DFT results

| formula | symmetry | system | functional | remark | result |
|---|---|---|---|---|---|
| slab model of the tetragonal ZrO<sub>2</sub> (112) surface (P42/nmc, free-standing, 8 cation layers) | - | top and bottom surfaces each with 1 HF added per 37 Å², Miller indices of the 3.6 × 3.6 × 5.2 Å cell | one-shot HSE06 on r²SCAN+rVV10 orbitals and geometries | not checked against measurements; it may have no barrier to the lower form; sensitive to the arrangement of H; only metastable; the k-mesh can miss a band edge | electron affinity (from the bulk band edge, mean of both faces) 3.57 eV |
| 3C-SiC | No. 216 | Mo on the Si site (Mo<sub>Si</sub>), charge state +2 | HSE06 (partly with r²SCAN force constants) + T-matrix | not checked against measurements; the defect's scattering is probably a little low; a weak resonance can come from the cell's size; from a small supercell, whose images affect the defect strongly | resonant phonon-scattering frequency 5.4 THz |
| β-Si3N4(0001) with 6.0 NH2 and 6.0 NH per nm² | - | gain peak (mostly the bend of NH bonded to two Si) in the infrared difference spectrum (after less before, reacting groups only, field normal to the surface, 20 cm-1 line width) of the step N-H* + SiMe2(NMe2)2 → N-SiMe2(NMe2)* + HNMe2, 1.5 nm² cell | r²SCAN+rVV10 | not checked against measurements; the product may have lower forms | infrared intensity gained (per cell, as that of one line of the same height) 100 km/mol |
| Nb6 cluster adsorbed on monolayer WSe<sub>2</sub> | - | most stable configuration found, no reaction with the surface | rev-vdW-DF2 | the same calculation in r2SCAN+rVV10 missed its lab check; the program warned about an electronic state | binding energy per atom against free atoms (positive if bound) 4.94 eV |
| reaction MoH2Cp2* → MoHCp2* + H* on Mo(111) | - | - | rev-vdW-DF2 | this method missed its lab check; it probably has a faster way to split | activation barrier from the adsorbed reactant 0.07 eV; energy of the transition state relative to the gas-phase reactant -3.64 eV |
| amorphous ternary oxide containing indium and zinc in a mole ratio of 1 to 5 | - | Zn atom (bonded to 4 O; 3.92 Å from the defect) at an O vacancy (charge +2; the missing O was bonded to 4 Zn; nearest metals Zn at 1.9 Å, Zn at 2.3 Å, Zn at 2.3 Å, Zn at 2.6 Å and Zn at 3.1 Å) | LAK on r²SCAN geometries | such values missed their lab check; a learned potential made the glass; the sign means little, as η is near 1 | quadrupole coupling C_Q of ⁶⁷Zn -18.8 MHz |
| amorphous In-Ga oxide (In:Ga = 1:1) | - | O atom (bonded to 3 Ga at 1.81 to 1.94 Å), defect-free, quenched sample 2 | LAK on r²SCAN geometries | such values missed their lab check; a learned potential made the glass | quadrupole coupling C_Q of ¹⁷O 5.45 MHz |
| SiHCl adsorbed on Si-terminated t-WSi<sub>2</sub>(112) | - | - | RPBE//rev-vdW-DF2 | the same calculation in rev-vdW-DF2 missed its lab check | formation energy (against SiH4(g), HCl(g) and H2(g)) -0.93 eV |